DFT results

crystal	measured	method	remark	result
Hf5Si3(0001) contact to CaF2(111)	-	r2SCAN+rVV10 with HSE06 band edges	this method failed a lab check: a barrier's change between two metals on one substrate	Ec − EF at the interface 1.62 eV; EF − Ev at the interface 7.87 eV
Fe/diamond(110) metal-semiconductor junction	Fe on C (diamond): Schottky barrier for holes 0.54 eV ((001) face, hydrogen-terminated surface, I-V)	r2SCAN with HSE06 band edges	this method failed its lab check	Ec − EF at the interface 4.18 eV; EF − Ev at the interface 1.12 eV
W2B/AlN(000-1) metal-semiconductor junction	-	r2SCAN with HSE06 band edges	this method failed its lab check	Ec − EF at the interface 2.13 eV; EF − Ev at the interface 3.48 eV
YB12 on c-BN(110)	-	r2SCAN with HSE06 band edges	this method failed its lab check	Ec − EF at the interface 2.62 eV; EF − Ev at the interface 3.16 eV
AlB2-type YSi2(10-10) contact to CdSnP2(100)	-	r2SCAN+rVV10 with HSE06 band edges	this method failed a lab check: a barrier's change between two metals on one substrate	Ec − EF at the interface 0.30 eV; EF − Ev at the interface 0.90 eV
4H-SiC with an AlDyO3 overlayer	-	r2SCAN with hybrid band edges	a learned potential made the glass; this method failed a lab check: barrier for electrons; 4f levels left out	conduction band offset (CBO, AlDyO3 minus 4H-SiC) 0.665 eV
Pt3In/Cd2SeTe(110) metal-semiconductor junction	-	r2SCAN with HSE06 band edges	this method failed its lab check	Ec − EF at the interface 0.23 eV; EF − Ev at the interface 0.86 eV
Mo(111)–WSSe monolayer (Se side down) interface	-	r2SCAN+rVV10 with HSE06 band edges	this method failed a lab check: a barrier's change between two contacts, against spectra	Ec − EF at the interface 0.725 eV; EF − Ev at the interface 1.205 eV
Lu(0001) contact to monoclinic ZrO2(110)	-	r2SCAN+rVV10 with HSE06 band edges	this method failed a lab check: a barrier's change between two metals on one substrate	Ec − EF at the interface 0.63 eV; EF − Ev at the interface 4.58 eV
monolayer SnSe2 on Bi(0001)	-	r2SCAN+rVV10 with HSE06 band edges	this method failed a lab check: a barrier's change between two contacts, against spectra	Ec − EF at the interface 0.104 eV; EF − Ev at the interface 1.331 eV
Cr5B3(001) contact to SrBi2Ta2O9(100)	-	r2SCAN+rVV10 with HSE06 band edges	this method failed a lab check: a barrier's change between two metals on one substrate	Ec − EF at the interface 1.39 eV; EF − Ev at the interface 2.34 eV
Ca2In/AlGaN2(000-1) metal-semiconductor junction	-	r2SCAN with HSE06 band edges	this method failed its lab check	Ec − EF at the interface 2.08 eV; EF − Ev at the interface 2.10 eV
Ta(100)–WSSe monolayer (Se side down) interface	-	r2SCAN+rVV10 with HSE06 band edges	this method failed a lab check: a barrier's change between two contacts, against spectra	Ec − EF at the interface 0.687 eV; EF − Ev at the interface 1.243 eV
Pb(001) on ZnO(10−10) (wurtzite structure)	-	r2SCAN+rVV10 with HSE06 band edges	-	Ec − EF at the interface -0.03 eV
Cu(001)/zircon-type YVO4(100)	-	r2SCAN+rVV10 with HSE06 band edges	-	Ec − EF at the interface 0.34 eV
Pd2B/3C-SiC(001) metal-semiconductor junction	-	r2SCAN with HSE06 band edges	this method failed its lab check	Ec − EF at the interface 0.52 eV; EF − Ev at the interface 1.70 eV